First-principles data

Formula & Case & Method & Remark & Result \\
\hline
amorphous SiO$_2$ with 1.4 × 10¹⁴ free OH groups/cm² & etch step (*O)3Si(OH) + HCl(g) → (*O)2SiCl(OH) + *OH (HCl breaking the Si-O back bond), at the Si that starts bonded to O at 1.62, O at 1.64, O at 1.64 and O at 1.66 Å, whose 1.66 Å bond breaks, 1.45 nm² cell & r²SCAN+rVV10 & this method missed its lab check on barriers; one patch of a glass that a learned potential made; one site of one small amorphous model; other bonds change too; the surface is metastable, as it has a lower form & activation barrier relative to the adsorbed reactants 1.18 eV; ΔE‡ measured from the separated reactants 0.69 eV; reverse activation energy 2.21 eV; effective activation energy E$_a$,eff (greatest rise from any state to any later state) 1.18 eV \\
H-passivated Si(001)-(2×1) with rebonded SB step edges & reaction Si3H8(g) + H* → Si2H5* + SiH4(g) (exchange with a surface group; the molecule's Si atom gives one of its own H atoms to the leaving group, and takes the surface's) at a surface Si atom that is rebonded to a step, 4.73 nm² cell & ωB97M-V//r²SCAN+rVV10 & not checked against measurements & activation barrier relative to the adsorbed state 1.75 eV; apparent barrier referenced to separated reactants 1.16 eV; reverse barrier height with respect to the products in their adsorbed state 1.98 eV; overall kinetic barrier for reaction and desorption (largest cumulative climb between any state and a later one) 1.75 eV \\
Si$_{0.5}$Ge$_{0.5}$(100)-(2×1) with its dimer atoms each bearing one H & etch step (*Ge)2(*GeH)SiF + HF(g) → (*Ge)2SiF2 + *GeH2 (HF breaking the Si-Ge dimer bond), at a site where one Si atom starts bonded to F at 1.61, Ge at 2.38, Ge at 2.39, Ge at 2.45 Å, 1.22 nm² cell & r²SCAN+rVV10 & this method missed its lab check on barriers; one random arrangement of the alloy & activation barrier relative to the adsorbed state 1.32 eV; energy of the TS referenced to the separated reactants 1.00 eV; reverse activation energy 2.47 eV \\
a-Si$_3$N$_4$ (4.3 F nm⁻², 4.3 NH nm⁻²) & etch step (*N)2SiF2 + HCl(g) → (*N)SiClF2 + *NH (HCl breaking the Si-N back bond; once the site has reacted with 1 HF), at the Si that starts bonded to F at 1.58, F at 1.58, N at 1.72 and N at 1.74 Å, whose 1.72 Å bond breaks, 1.16 nm² cell & RPBE//r²SCAN+rVV10 & r2SCAN+rVV10 missed its lab check on barriers; its edge-sharing tetrahedra may be unusually reactive; one patch of a glass that a learned potential made; one site of one small amorphous model; the surface is metastable, as it has a lower form & activation barrier relative to the adsorbed reactants 1.13 eV; ΔE‡ measured from the separated reactants 1.16 eV; reverse activation energy 1.05 eV \\